Simulation summary

When the (11-20) surface plane of KScSe$_2$ (R-3m, rhombohedral) (7.9 Å thin film) is calculated with DFT-r2SCAN, the surface energy is 0.51 J/m².
We ran DFT-r2SCAN on a neutral La vacancy defect (Va$_{La}$) in La$_2$ZnVO$_6$ (R-3, rhombohedral) (periodic cell with 30 atoms) and found that its net spin moment of the cell is 0.000 μB and its largest spin moment on one atom is 0.000 μB.